Computed values

β-Si3N4 (P63/m), Ti on Si's site next to a vacancy of N, on the N site with 3 Si neighbours at a mean 1.73 Å, net spin 0 μB at charge +3 and 1 μB at charge +2, in a metastable form at charge +2 by HSE06 hybrid DFT (remark: it has rearranged away from the named sites; one charge is never the lowest (negative U)) → mass-weighted atomic displacement between the relaxed +3 and +2 charge states 1.30 amu^½ Å, maximum atomic displacement between charge states +3 and +2 0.13 Å
monoclinic HfO2 (P21/c), Nb on Hf's site next to Si on Hf's site, net spin 1 μB at charge 0 and 2 μB at charge -1, in a metastable form at charge 0 by HISS → mass-weighted atomic displacement between the relaxed 0 and -1 charge states 1.46 amu^½ Å, maximum atomic displacement between charge states 0 and -1 0.11 Å